Computed values

Zr3N2 (space group No. 167), (0001) face, 5.2-Å-thick slab; PET-MAD-S 1.6 (machine-learned potential); surface energy: 2.6 J/m2